DFT results

[r2SCAN ΔSCF on r2SCAN+rVV10 geometries] β-Si₃N₄(0001) surface with 6.0 NH₂ and 6.0 NH groups per nm², C atom (in C6H18N3Si; bonded to 3 H and N; one of 6 alike) of the adsorbed product of the step N-H* + SiH(NMe2)3 → N-Si(NMe2)3* + H2, coverage 0.67 per nm² (remark: its lab check passed, but had no case like this; the product may have lower forms): C 1s core-level binding energy (CLBE, from the surface's pre-adsorption vacuum level, aligned to one measured peak) = 290.04 eV
[r2SCAN ΔSCF on r2SCAN+rVV10 geometries] pristine tungsten (110) substrate, C atom (in C2H6Al; bonded to 3 H and Al) of the adsorbed product of the step AlHMe2 → AlMe2* + H*, coverage 0.88 per nm² (remark: its lab check passed, but had no case like this; the product may have lower forms): EB(C 1s) (EF = 0, calibrated to one experimental line) = 283.14 eV
[rev-vdW-DF2] MoI₄* + Si* → MoI₃* + SiI* on tetragonal MoSi₂(110) with mixed Mo/Si termination (remark: this method missed its lab check): energy barrier measured from the isolated adsorbed reactants = 1.21 eV
[LAK + Landauer transport] Zn substituting for Ni at the (011) twin boundary in MnP-type NiSi, 3.01 solute atoms per nm² (remark: the same calculation in r2SCAN missed its lab check on pure metals' clean boundaries; may not be converged): additional specific resistance due to the solute = 0.020 fΩ m², areal resistance = 1.91 fΩ m², mean electron reflection probability = 51.6 %, Landauer conductance per unit cross-sectional area = 0.2706 ×10¹⁵ S/m²
[rev-vdW-DF2] clean (100) face of silicon with p(2×2)-ordered buckled dimers, band of the antisymmetric N-C stretch of CH3 bonded to N (mixed with the bend of CH bonded to two C and Hf; rock of CH3 bonded to N; the 3rd highest in wavenumber of 3 such; one mode per cell) at the reacting site after the step HfCp(NMe2)3 → Hf(C5H5)(NMe2)2* + NMe2*, 1.2 nm² cell (remark: not checked against measurements; the product may have lower forms): IIR per cell (E ⊥ surface) = 0.6 km/mol
[HSE06 ΔSCF on r2SCAN geometries] hexagonal La₂O₃, pair made of a Si substitutional on La and a Sr substitutional on La, charge 0, atom: Si with 4 O at 1.65 to 1.67 Å, part of the defect (remark: such values missed their lab check; the frozen core may make Si's shifts 10 to 20% too large): Si 2p BE shift referenced to the silicon-on-lanthanum defect with charge +1 = -0.16 eV
[r2SCAN+rVV10] α-cristobalite SiO2(101) with 4.9 single silanols per nm², band of the antisymmetric N-C stretch of CH3 bonded to N (the higher in wavenumber of 2 such; 2 modes per cell) at the reacting site after the step O-H* + HfCp(NMe2)3 → O-Hf(NMe2)3* + CpH, 1.6 nm² cell (remark: not checked against measurements; the product may have lower forms): IIR per cell (E ⊥ surface) = 25 km/mol
[PBEsol] diffusion of the pair of substitutional Al and a vacancy on Ti sites along the Σ11 (113)[1-10] symmetric tilt grain boundary in rock-salt TiN (remark: not checked against measurements; not relaxed in its magnetic state): segregation energy referenced to the identical defect in bulk TiN (negative values favor segregation) = -0.86 eV
[PBEsol at r2SCAN's lattice] 4H-SiC [P63mc], C on Si's site next to S on C's site, 4H polytype, charge +1, Cs symmetry, local vibrational mode: the only one, mostly of atoms other than the defect's C, in a phonon gap (remark: its lab check passed, but had no case like this): harmonic wavenumber = 681 1/cm
[transition-state theory on r2SCAN+rVV10] amorphous Y2Si2O7, reaction Si-O + NH3 → Si-NH2 + H-O of one molecule with one Si-O bond, at one 1.61 Å bond picked for a low transition state, with the attacked Si bonded to 4 O, and the leaving O to 1 Si and 2 Y at angles of 88° and 141° to the bond (remark: not checked against measurements; a learned potential made the glass; other bonds change too; the search is unsure in glasses with a metal; the highest of 2 saddles; includes the molecule's move from another atom, where it may react more easily; the attacked bond doesn't fully break; no tunnelling or back reaction): common logarithm of the rate constant in s⁻¹ at T = 400 °C, given a molecule neighboring the bond = 5.0, common logarithm of the rate constant in s⁻¹ at T = 900 °C, given a molecule neighboring the bond = 8.6
[LDA on r2SCAN+rVV10 geometries] antipolar Pbca HfO₂ (001) slab in vacuum (6 cation layers), indexed on a 10.0 × 5.2 × 5.0 Å cell, bare, doped with 2 Gd for Hf and 1 O vacancy per 52 Å² cell, dopants in the second cation layer (remark: the same calculation in r2SCAN+rVV10 missed its lab check; includes a move of the O vacancy to the surface; includes a rearrangement of a face with the dopants in the middle): segregation energy relative to the film center (negative if favorable) = -0.291 eV per Gd
[DD-r2SCAN] α-Al2O3 [R-3c], Re on Al's site, net spin 2 μB at charge +2 and 3 μB at charge +1: ΔQ (+2/+1) = 1.09 amu^½ Å, largest atomic displacement between the +2 and +1 charge states = 0.12 Å
[r2SCAN+rVV10] amorphous GeSe, reaction Ge-Se + HCl → Ge-Cl + H-Se of one molecule with one Ge-Se bond, at one 2.43 Å bond picked as typical, with the attacked Ge bonded to 2 Se and 1 Ge, and the leaving Se to 2 Ge at an angle of 104° to the bond, in the product (remark: a learned potential made the glass; the attacked bond doesn't fully break): d(Ge–Se) between the attacked and leaving atoms = 2.62 Å, Ge–Cl_mol distance at the attacked Ge = 2.38 Å, Cl(molecule)–H(transferred) distance = 2.99 Å, distance d(Se–H) between the leaving and transferred atoms = 1.49 Å
[RPBE] Nb diffusion in the Ir bulk (remark: the same calculation in r2SCAN missed its lab check): energy of substitutional Nb relative to the lowest-energy Nb configuration there = 0.00 eV, relative stability of the Nb_Ir–V_Ir pair (energy above the most stable Nb state there) = 1.47 eV
[r2SCAN with semicore states] amorphous gallium zinc oxide with an atomic Ga:Zn ratio of 1:1, Ga atom (bonded to 4 O at 1.79 to 1.88 Å), defect-free, quenched sample 5 (remark: such values missed their lab check; a learned potential made the glass): ⁷¹Ga quadrupole coupling C_Q (eQV_zz/h) = -21.1 MHz
[transition-state theory on rev-vdW-DF2 with r2SCAN+rVV10's prefactor] single Sb atom adsorbed on clean InP(110) (remark: the same calculation in r2SCAN+rVV10 missed its lab check on barriers): rate constant k_hop(25 °C) per path, easiest direction = 3.3e+07 s⁻¹, rate constant k_hop(100 °C) per path, easiest direction = 3.1e+08 s⁻¹, rate constant k_hop(250 °C) per path, easiest direction = 3.8e+09 s⁻¹, rate constant k_hop(400 °C) per path, easiest direction = 1.5e+10 s⁻¹